First-principles data

PBEsol (partly with r2SCAN force constants) + T-matrix predicts that As_i in cubic boron phosphide (defect charge of -1) (remark: not checked against measurements; from a small supercell, whose images affect the defect strongly) has a phonon-scattering resonance frequency f_res of 3.8 THz. RPBE//rev-vdW-DF2 gives the reaction SiOCH(CH2N(CH3)2)(CH3)* → dmap* + Si* on Ni/Si-terminated NiSi(010) (axes b < a < c) (dmap: 1-dimethylamino-2-propoxide) an E_TS − E_IS, with the adsorbed reactant as initial state of 0.89 eV. scalar-relativistic r2SCAN gives an isolated Ge⁰–Se⁰ atom pair (state: lowest found, energy reference: free atoms) (remark: not checked against measurements) a potential energy of interaction with the atoms 1.2 Å apart of 45.16 eV, a potential energy of interaction with the atoms 1.3 Å apart of 27.52 eV, a potential energy of interaction with the atoms 1.4 Å apart of 15.69 eV, a potential energy of interaction with the atoms 1.5 Å apart of 7.752 eV, a potential energy of interaction with the atoms 1.6 Å apart of 2.489 eV and a potential energy of interaction with the atoms 1.8 Å apart of -3.060 eV. ωB97M-V//ωB97X-D3(BJ) gives the gas-phase EI fragmentation TaO2F + e⁻ → [TaOF]⁺ + O + 2e⁻ (remark: not checked against measurements) a minimum energy thermochemically required for the reaction at 0 K of 14.89 eV. rev-vdW-DF2 gives Al(C2H5)2Br* → Al(C2H5)Br* + C2H5* on Al-terminated γ-TiAl(110) (remark: this method missed its lab check; no saddle, as the path falls straight to the products; the top lies below the separated reactants or products) an activation energy along the proposed path, from the adsorbed reactant of -0.01 eV and a barrier along the proposed path, relative to the gas-phase reactant of -1.53 eV. r2SCAN predicts that a freestanding [100]-oriented nanowire, 1.06 nm in diameter, of molybdenum disilicide in No. 139 (21 atoms/cell, cell formula Mo7Si14, 300 K, I ∥ wire axis) (remark: not checked against measurements; magnetic here, unlike the bulk, perhaps spuriously; functionals differ widely on its moments; its moments gain little, and may vanish with more k-points) has a G_ball of 4.23 G₀, a ballistic conductance per unit cross-sectional area of 0.374 ×10¹⁵ S/m², a bulk-normalized ballistic conductance per area of 3.45, a conductivity relative to bulk at the same constant relaxation time of 2.29 and a percentage of ballistic conductance carried by majority-spin electrons of 52 %. RPBE gives V_Ni in fcc nickel (remark: this method missed its lab check) a formation energy relative to the unstrained crystal at -1.5% hydrostatic volume strain of -68 meV, a formation energy relative to the unstrained crystal at +1.5% hydrostatic volume strain of 60 meV, an E_f(ε) − E_f(0) for biaxial strain ε = -2% in the (111) plane of -154 meV, an E_f(ε) − E_f(0) for biaxial strain ε = +2% in the (111) plane of 95 meV, a ΔE_f at -1% strain under uniaxial stress along [100] of -15 meV and a ΔE_f at +1% strain under uniaxial stress along [100] of 10 meV. ωB97M-V/SMD//B3LYP-D4 gives HF-induced Si–O bond scission in Si(CH3)2(OH)–OSiH3 (low-k OSG cluster model) in water (3 additional explicit H₂O, etchant at 1 mol L⁻¹, associative reaction path) (remark: this method missed its lab check) an electronic energy of the reactant complex relative to the isolated reactants of -30.6 kJ/mol, a ΔE_elec of TS1 (Si–F formation, 3 H transfers) vs. separated reactants of 34.6 kJ/mol, an E_el(INT1, adduct) − E_el(separated reactants) of 14.2 kJ/mol, an electronic energy of the second saddle point (H transfer) relative to the separated-reactant asymptote of 16.4 kJ/mol, an electronic energy ΔE of intermediate 2 (adduct) referenced to the free reactants of 15.3 kJ/mol and an electronic energy of TS3 (Si–O bond cleavage and H transfer) relative to separated reactants of 14.8 kJ/mol. HSE06 gives Al_Zr in baddeleyite (zirconia) (charge +1, spin 1, about C1 symmetry, nucleus: O with 1 Al at 2.10 Å and 2 Zr at 2.28 to 2.41 Å, with the most spin) (remark: a lower, rearranged state exists) a p contribution to the site's PAW-sphere spin magnetisation of 0.730 electrons. RPBE//PBE0-D3(BJ) predicts that the gas-phase reaction Si(CH3)3(N(C(CH3)(NCH3))(CH3)) → Si(CH2)(CH3)(N(C(CH3)(NCH3))(CH3)) + CH4 (remark: not checked against measurements) has a molar reaction enthalpy at 298 K of 124.7 kJ/mol. PBEsol on r2SCAN geometries gives N on O's site (2.1 Å into the monoclinic HfO2(010) from the electrode's outer plane; nearest its centre are N at 0.0 Å, Ti at 1.9 Å and Hf at 1.9 Å) in a stack of TiN(001)/m-HfO2(010)/TiN(001) stack (remark: atoms' shifts narrowly missed their lab check; one small model of the interface; the stack has a lower, rebuilt form; includes a wider rearrangement of the stack; atoms move off their sites) a defect-induced Ti 2p core-level binding-energy shift without final-state effects, for an individual atom 1.9 Å from the defect centre of 0.09 eV, a defect-induced Hf 4f core-level binding-energy shift without final-state effects, for an individual atom 1.9 Å from the defect centre of -0.46 eV, a defect-induced Hf 4f core-level binding-energy shift without final-state effects, for an individual atom 2.1 Å from the defect centre of -0.22 eV, a defect-induced ΔE_B(O 1s) (initial state, one atom 2.7 Å from the defect center, lower of 2 distinct values there) of -0.75 eV, an initial-state ΔBE(O 1s) due to the defect (single atom, higher ΔBE of 2 site types 2.7 Å from defect center) of -0.34 eV and a defect-induced N 1s core-level binding-energy shift without final-state effects, for an individual atom 2.8 Å from the defect centre of 0.00 eV. PBEsol gives HfO2:Ca (Pca2₁, 6.25% cation-site substitution, 3.12% of O sites vacant for charge balance) (stress-free, one Hf30Ca2O62 SQS, monodomain, 1 = long axis, 3 = polarization direction with fluorite as the nonpolar reference) (remark: not checked against measurements) a stiffness tensor element c44 of 83 GPa, a stiffness tensor element c55 of 76 GPa and a stiffness tensor element c66 of 109 GPa. r2SCAN+rVV10 predicts that F-substituted β-Si3N4(10-10) (6.0 N nm⁻² removed from the bare surface, 3 F added per N removed) (1.32 nm^2 surface supercell) (remark: a rebuilt layer, which a real surface needn't reach) has a broken backbonds per supercell of 11. ωB97X-D3(BJ) gives gaseous Ir(C4H6)⁻ (singlet, anion of: (butadiene)iridium) a zero-point vibrational energy of 2.308 eV. r2SCAN+rVV10 + harmonic transition-state theory on rescaled r2SCAN geometries and vibrations predicts that N_i diffusion in tantalum carbide in No. 225 (exposed to N2 at 1 bar, extrapolated from infinite dilution, ignoring compound formation) (remark: not checked against measurements) has a common logarithm of the permeability coefficient in atoms per metre per second at 100 °C of -47.9, a common logarithm of the permeability coefficient in atoms per metre per second at 400 °C of -18.5 and a common logarithm of the permeability coefficient in atoms per metre per second at 800 °C of -4.8. dielectric-dependent range-separated hybrid r2SCAN predicts that substitutional Hf on the Mo site in freestanding 2H-MoSe2 monolayer (remark: such values missed their lab check) has a transition level ε(-/2-) measured from the VBM of 1.82 eV, a transition level ε(-/2-) measured down from the CBM of 0.61 eV and an ε(-1/-2) vs. vacuum of -4.16 eV.